DFT results

| Formula | Space group | Case | Theory | Result |
|---|---|---|---|---|
| Au1 Cl4 Pd1 Rb1 | P21/c | - | r²SCAN+rVV10 | density 4.67 g/cm³; energy above competing phases 89 meV/atom; cohesive energy 3.07 eV/atom |
| Rb2MnPdF6 | P4/mmm | - | r²SCAN+U | density 4.77 g/cm³; energy above competing phases 42 meV/atom |
| Ni1 Pd1 Si1 | Pnma | no spin | r2SCAN | density 8.59 g/cm³; cohesive energy 5.10 eV/atom; states at Fermi level 0.19 per eV per atom |
| H12 Li4 Ni3 | Im-3m | - | r2SCAN | density 2.73 g/cm³; energy above competing phases 17 meV/atom; cohesive energy 2.80 eV/atom; states at Fermi level 0.09 per eV per atom |
| F4 In1 Li1 | I41/a | - | r2SCAN | density 5.01 g/cm³; energy above competing phases -26 meV/atom; cohesive energy 4.20 eV/atom |
| VPO4·H2O | C2/c | - | r2SCAN | density 3.12 g/cm³; energy above competing phases -29 meV/atom; cohesive energy 5.07 eV/atom |
| Al1 Pt4 Sc1 | I4/mmm | - | r2SCAN | density 15.33 g/cm³; cohesive energy 6.15 eV/atom; states at Fermi level 0.301 per eV per atom |
| Br1 Co1 Cs2 F3 | P-3m1 | - | r2SCAN | density 4.05 g/cm³; energy above competing phases 117 meV/atom; cohesive energy 3.74 eV/atom |
| C15 YPt2 | - | - | r2SCAN | density 14.23 g/cm³; cohesive energy 6.33 eV/atom; states at Fermi level 0.453 per eV per atom |
| sodium bismuth fluoride | P3 | - | r2SCAN | density 6.50 g/cm³; energy above competing phases -24 meV/atom; cohesive energy 3.91 eV/atom |
| Fe1 Ge1 K2 Te4 | I-42m | - | r2SCAN | density 4.54 g/cm³; cohesive energy 3.01 eV/atom |
| I1 Nb1 S1 | F-43m | - | r²SCAN+rVV10 | density 5.44 g/cm³; energy above competing phases 10 meV/atom; cohesive energy 4.81 eV/atom |
| Be3 Fe1 V2 | P63/mmc | no spin | r2SCAN | density 5.11 g/cm³; cohesive energy 4.35 eV/atom; states at Fermi level 0.75 per eV per atom |
| Mn3 Na1 Nb4 O12 | Im-3 | - | PBE+U | density 5.26 g/cm³; states at Fermi level 0.30 per eV per atom |
| Mn3PN4 | I-42m | - | r2SCAN | density 4.81 g/cm³; energy above competing phases -107 meV/atom; cohesive energy 4.68 eV/atom; states at Fermi level 0.04 per eV per atom |
| Ga3 Ta5 | I4/mcm | - | r2SCAN | density 13.94 g/cm³; energy above competing phases 12 meV/atom; cohesive energy 6.37 eV/atom; states at Fermi level 0.54 per eV per atom |